Computed values

crystal  theory  remark  calculated E_gap (incl. tail states) [eV]
amorphous Si82La13Al5 oxynitride with 19% N  DFT-HSE06  a learned potential made the glass  4.808